{"compound": "SrSc2TiO6", "space_group": "Imm2", "method": "MACE-MPA-0+D3(BJ) (machine-learned potential)", "heat of formation [eV per atom]": -3.42}